First-principles data

Mg3PAs in Cmme by PET-MAD-S 1.6 (machine-learned potential) → min. optical phonon freq. at Γ (imag. as negative) -28.59 cm^-1
Cu2SSe in P-6m2 by GGA-PBEsol → min. optical phonon freq. at Γ (imag. as negative) 88.38 cm^-1
GeSSe, two-dimensional (2D) nanosheet, -2% biaxial strain in its plane by MACE-MPA-0 (machine-learned potential) → min. optical phonon freq. at Γ (imag. as negative) 129.5 cm^-1
2H-LiNbS2 in P63/mmc, at 4 GPa by GGA-PBE → min. optical phonon freq. at Γ (imag. as negative) 66.08 cm^-1, mean high-frequency relative permittivity 12.15, mean long-wavelength refractive index 3.485
PSe2F in Amm2 by PET-MAD-S 1.6 (machine-learned potential) → min. optical phonon freq. at Γ (imag. as negative) -482.3 cm^-1
Ba2ZrPbO6 in P4/mmm by SevenNet-0 (machine-learned potential) → min. optical phonon freq. at Γ (imag. as negative) 64.13 cm^-1
SrPt3O6 (strontium platinum oxide) in Cmmm by MACE-MPA-0 (machine-learned potential) → min. optical phonon freq. at Γ (imag. as negative) 92.69 cm^-1
TiIrO3 (titanium iridium oxide) in R3c by SevenNet-l3i5 (machine-learned potential) → min. optical phonon freq. at Γ (imag. as negative) 54.91 cm^-1
YSc2N3 (yttrium scandium nitride) in Cmcm, -0.75% uniaxial strain along [010] by GGA-PBE → min. optical phonon freq. at Γ (imag. as negative) -64.36 cm^-1
Tl2Te5 (thallium telluride) in I4/m by r2SCAN+D4 → min. optical phonon freq. at Γ (imag. as negative) 24.44 cm^-1
cobalt sulphate (CoSO4) in Cmcm by PET-OMat-S (machine-learned potential) → min. optical phonon freq. at Γ (imag. as negative) 120.8 cm^-1
lithium orthothiophosphate (Li3PS4) in I-42m, at 2.5 GPa by r²SCAN → min. optical phonon freq. at Γ (imag. as negative) 99.38 cm^-1